First-principles data

Hg2CdTeSe2 in Cmc21, vacancy on the Cd sublattice (VCd); the study of a defect in HSE06 (with r²SCAN+rVV10's lattice and size correction); HSE06 donor charge transition level below the conduction band minimum 0.15 eV; defect acceptor charge transition level (CTL) relative to EV from the HSE06 hybrid functional 0.45 eV; min(ET − EV, EC − ET) for the deepest defect level in HSE06 0.15 eV
MgZn7Se8 in F-43m, Ti on Mg's site; the study of a defect in HSE06 (with r²SCAN's lattice and size correction); HSE06 donor charge transition level below the conduction band minimum 1.00 eV; min(ET − EV, EC − ET) for the deepest defect level in HSE06 1.00 eV
Al4SbAs3 in P-43m, Se on the As site (SeAs); a hydrogen-like model (on r²SCAN+rVV10's band mass) (remark: a hydrogen-like estimate); HSE06 donor charge transition level below the conduction band minimum 0.03 eV; min(ET − EV, EC − ET) for the deepest defect level in HSE06 0.03 eV
BiSbSe3 in Pnma, Ge on Bi's site; the study of a defect in HSE06 (with r²SCAN+rVV10's lattice and size correction); HSE06 donor charge transition level below the conduction band minimum 0.83 eV; defect acceptor charge transition level (CTL) relative to EV from the HSE06 hybrid functional 0.60 eV; min(ET − EV, EC − ET) for the deepest defect level in HSE06 0.60 eV
Ca3GeO in Pnma, P on Ge's site; a hydrogen-like model (on r²SCAN's band mass) (remark: a hydrogen-like estimate); HSE06 donor charge transition level below the conduction band minimum 0.00 eV; min(ET − EV, EC − ET) for the deepest defect level in HSE06 0.00 eV
Mg6Se5S in C2/m, Nb on the Mg site (NbMg); the study of a defect in HSE06 (with r²SCAN's lattice and size correction); HSE06 donor charge transition level below the conduction band minimum 1.10 eV; min(ET − EV, EC − ET) for the deepest defect level in HSE06 1.10 eV
Bi4Sb2S9 in C2/c, vacancy on the S sublattice (VS); the study of a defect in HSE06 (with r²SCAN+rVV10's lattice and size correction); HSE06 donor charge transition level below the conduction band minimum 0.95 eV; min(ET − EV, EC − ET) for the deepest defect level in HSE06 0.95 eV
Mg4Se3S in R3m, Ti on the Mg site (TiMg); the study of a defect in HSE06 (with r²SCAN+rVV10's lattice and size correction); HSE06 donor charge transition level below the conduction band minimum 1.73 eV; min(ET − EV, EC − ET) for the deepest defect level in HSE06 1.73 eV
Hg3CdSe4 in Pmn21, Cd self-interstitial (Cd(i)); a hydrogen-like model (on r²SCAN+rVV10's band mass) (remark: a hydrogen-like estimate); HSE06 donor charge transition level below the conduction band minimum 0.00 eV; min(ET − EV, EC − ET) for the deepest defect level in HSE06 0.01 eV
1T-HfS2 in P-3m1, Mo on Hf's site; the study of a defect in HSE06 (with r²SCAN+rVV10's lattice and size correction); HSE06 donor charge transition level below the conduction band minimum 1.57 eV; defect acceptor charge transition level (CTL) relative to EV from the HSE06 hybrid functional 1.27 eV; min(ET − EV, EC − ET) for the deepest defect level in HSE06 0.61 eV
MgZn2Te3 in Cc, vanadium on the Zn site; the study of a defect in HSE06 (with r²SCAN+rVV10's lattice and size correction); HSE06 donor charge transition level below the conduction band minimum 1.84 eV; defect acceptor charge transition level (CTL) relative to EV from the HSE06 hybrid functional 2.42 eV; min(ET − EV, EC − ET) for the deepest defect level in HSE06 0.74 eV
Ga3AlO6 in P-1, P on the Ga site (PGa); the study of a defect in HSE06 (with r²SCAN's lattice and size correction); HSE06 donor charge transition level below the conduction band minimum 0.21 eV; min(ET − EV, EC − ET) for the deepest defect level in HSE06 0.21 eV
beta-zinc molybdate, Ga on the Zn site (GaZn); the study of a defect in HSE06 (with r²SCAN's lattice and size correction); HSE06 donor charge transition level below the conduction band minimum 0.37 eV; min(ET − EV, EC − ET) for the deepest defect level in HSE06 0.37 eV
Er4Zr3O12 in P-1, Te on Zr's site; the study of a defect in HSE06 (with r²SCAN's lattice and size correction) (remark: 4f levels left out); HSE06 donor charge transition level below the conduction band minimum 3.44 eV; defect acceptor charge transition level (CTL) relative to EV from the HSE06 hybrid functional 4.07 eV; min(ET − EV, EC − ET) for the deepest defect level in HSE06 2.44 eV
MgCd7Te8 in F-43m, Sb on the Cd site (SbCd); the study of a defect in HSE06 (in r²SCAN+rVV10's lattice); HSE06 donor charge transition level below the conduction band minimum 0.34 eV; min(ET − EV, EC − ET) for the deepest defect level in HSE06 0.34 eV
ceria (cerium dioxide), Na on the Ce site (NaCe); the study of a defect in HSE06 (with r²SCAN's lattice and size correction); HSE06 donor charge transition level below the conduction band minimum 2.87 eV; defect acceptor charge transition level (CTL) relative to EV from the HSE06 hybrid functional 1.60 eV; min(ET − EV, EC − ET) for the deepest defect level in HSE06 1.60 eV